Q: What does r2SCAN give for Sc6CoAl2 [P-62m]?
A: The unscreened Drude plasma frequency ħω_p is 2.56 eV, the lowest unscreened intraband plasma energy over electric-field directions is 1.60 eV, the energy of the lowest-lying plasmon is 13.76 eV, the plasmonic quality factor −ε_1/ε_2 at 633 nm is 0.02, the solar absorptance α_s (opaque) is 47 % and the light transmittance τ_v of a 10 nm layer is 33 %.

Task: estimate the r2SCAN+rVV10 result for CdGa4Sb4Se [R3m].
Answer: G 30.1 GPa, E 76.5 GPa, Poisson's ratio 0.27, D_calc 5.59 g/cm³, modulus of hydrostatic compression 55.1 GPa and elastic anisotropy (universal index) 0.57

Task: estimate the r2SCAN+rVV10 result for WMo3Te6Se2 [P-6m2].
Answer: B_0 42 GPa

Task: estimate the r2SCAN result for TiMnSi [P-62m].
Answer: interband imaginary permittivity ε″ at 0.5 eV 47, interband imaginary permittivity ε″ at 0.75 eV 40, interband imaginary permittivity ε″ at 1 eV 31, interband imaginary permittivity ε″ at 1.25 eV 28, interband imaginary permittivity ε″ at 1.5 eV 29 and interband imaginary permittivity ε″ at 2 eV 21